First-principles data

Within HISS, a C vacancy near the interface of SiO2 on 4H-SiC(1-100) (1.2 Å into the 4H-SiC from interface 2, at a site bonded to 4 Si) (remark: one site in one model; a metastable level in HSE06; not converged with the cell's size; the same calculation in HSE06 missed its lab check) is found to have a transition level above valence band of 4H-SiC (+2/+1) of 1.45 eV.